DFT results

Compound, System, Functional, Remark, "Core-level Ru 3d5/2 binding energy (from the Fermi level, calibrated to one measured line) [eV]", Core-level Ru 3d5/2 binding-energy shift (relative to the substrate's own line) [eV]
bare Ru(0001), "surface Ru atom (bonded to H and 9 Ru, and to C of the adsorbate; level with the adsorbate-free surface's top heavy atom; one of 3 alike) beside reacted RuCp2 (split into C10H9Ru (on Ru) and H (on Ru)), coverage 0.99 per nm²", RPBE ΔSCF on r2SCAN+rVV10 geometries, "its lab check passed, but had no case like this; other products may be lower", 279.80, -0.19